{"formula": "Ba2VCl6", "sg": "P21/c", "xc": "r2SCAN+U+rVV10", "electron effective mass along [010] [m_0]": 5.8, "electron effective mass along the a axis [m_0]": 38}
{"formula": "BaAgSbSe3", "sg": "P2_1/m, monoclinic", "xc": "r2SCAN+rVV10", "electron effective mass along [010] [m_0]": 0.14, "electron m* at 6° relative to the a axis [m_0]": 0.42, "electron mass 6° off the ab-plane normal [m_0]": 8.0}
{"formula": "RbCoVCl6", "sg": "C2", "xc": "r2SCAN+U+rVV10", "electron mass in a direction 2° away from the perpendicular to the b–c plane [m_0]": 7.0, "electron effective mass along [010] [m_0]": 10}
{"formula": "RbAgBeBr4", "sg": "P2_1/m, monoclinic", "xc": "r2SCAN+rVV10", "electron mass 9° off the ab-plane normal [m_0]": 0.45, "conduction-band effective mass normal to that direction [m_0]": 0.35}
{"formula": "PbFePtO6", "sg": "P-3", "xc": "r²SCAN", "effective mass of electrons in the (001) plane [m_0]": 0.80, "conduction-band effective mass along c [m_0]": 0.51}
{"formula": "C25H35NO4", "sg": "P1, triclinic", "xc": "r2SCAN+rVV10", "electron effective mass along [010] [m_0]": 4.6}
{"formula": "Tl(NO3)3·3H2O", "sg": "R-3, rhombohedral", "xc": "r2SCAN+rVV10", "effective mass of electrons in the (001) plane [m_0]": 1.2, "conduction-band effective mass along c [m_0]": 1.6}
{"formula": "KCaTiBr6", "sg": "C2/c, monoclinic", "xc": "r2SCAN+U+rVV10", "electron effective mass along the a axis [m_0]": 9.3, "electron effective mass along [010] [m_0]": 25}
{"formula": "Tl2SrO4", "sg": "Pnma, orthorhombic", "xc": "r²SCAN", "electron effective mass along the a axis [m_0]": 0.17, "electron effective mass along [010] [m_0]": 0.18, "conduction-band effective mass along c [m_0]": 0.21}
{"formula": "Cs2RbCaF5", "sg": "Immm, orthorhombic", "xc": "r²SCAN", "electron effective mass along [010] [m_0]": 0.48, "electron effective mass along the a axis [m_0]": 0.49, "conduction-band effective mass along c [m_0]": 0.65}
{"formula": "C10H18P2Sn", "sg": "C2/c", "xc": "r2SCAN+rVV10", "electron effective mass along [010] [m_0]": 0.40, "conduction-band effective mass along c [m_0]": 0.69, "electron effective mass perpendicular to the bc plane [m_0]": 6.6}
{"formula": "Tl2NdBiS4", "sg": "P2/m, monoclinic", "xc": "r2SCAN+rVV10", "electron mass 2° off the [101] direction [m_0]": 0.19, "electron effective mass along [010] [m_0]": 0.21, "electron mass 7° off the [10−1] direction [m_0]": 0.81}
{"formula": "ordered Sr0.5Ca0.5Te", "sg": "P6_3/mmc, hexagonal", "xc": "r2SCAN+rVV10", "effective mass of electrons in the (001) plane [m_0]": 0.50, "conduction-band effective mass along c [m_0]": 0.36}
{"formula": "barium titanium sulfide", "sg": "Cmc2_1, orthorhombic", "xc": "r²SCAN", "conduction-band effective mass along c [m_0]": 0.34, "electron effective mass along the a axis [m_0]": 0.53, "electron effective mass along [010] [m_0]": 1.1}
{"formula": "Li3BaMnN3", "sg": "R-3, rhombohedral", "xc": "r²SCAN", "effective mass of electrons in the (001) plane [m_0]": 2.6, "conduction-band effective mass along c [m_0]": 11}
{"formula": "C6H20CuMnO16", "sg": "P-1, triclinic", "xc": "r2SCAN+U+rVV10", "effective electron mass m*_e (∥ [111]) [m_0]": 19}